* ErSb(100)/Ba4Ta2O9(0001) junction: r2SCAN+rVV10 (remark: this method failed a lab check: work of separation) work of separation 0.21 J/m^2
* TaN(11-20) [P-6m2]/W2C(010) junction: r2SCAN+rVV10 work of separation 4.89 J/m^2, minimum distance across the interface d_min 2.03 Å, contact potential difference Φ(TaN) − Φ(W2C) 0.15 eV
* Nb2O5(100)/SrCl2(111) junction: r2SCAN+rVV10 work of separation 0.51 J/m^2, minimum distance across the interface d_min 2.68 Å, interfacial dipole 0.06 eV
* TiO2(100) [P4_2/mnm]/SrSe(100) junction: r2SCAN+rVV10 work of separation 0.74 J/m^2, minimum distance across the interface d_min 2.44 Å, interfacial dipole 0.99 eV
* Zn(0001)/ScRh3(111) junction: r2SCAN+rVV10 work of separation 3.65 J/m^2, minimum distance across the interface d_min 2.57 Å, contact potential difference Φ(Zn) − Φ(ScRh3) 0.18 eV
* TiN(100)/NbIr(101) junction: r2SCAN+rVV10 work of separation 2.99 J/m^2, minimum distance across the interface d_min 2.24 Å, contact potential difference Φ(TiN) − Φ(NbIr) -1.57 eV
* LaSb(100)/V2B3(010) junction: r2SCAN+rVV10 work of separation 2.10 J/m^2, minimum distance across the interface d_min 2.48 Å, contact potential difference Φ(LaSb) − Φ(V2B3) -0.17 eV
* TaN(10-10) [P-62m]/Ta2N(0001) junction: r2SCAN+rVV10 work of separation 5.63 J/m^2, minimum distance across the interface d_min 2.24 Å, contact potential difference Φ(TaN) − Φ(Ta2N) -0.46 eV